Simulation summary

When a neutral Sn vacancy in Ti2CSn MAX phase in P63/mmc (under +1.6% of biaxial strain in the (0001) plane (on the ordered crystal's own axes), 32-atom cell) is calculated with GGA-PBEsol, the DOS near E_F (about ±0.4 eV) is 0.542 states/eV per atom.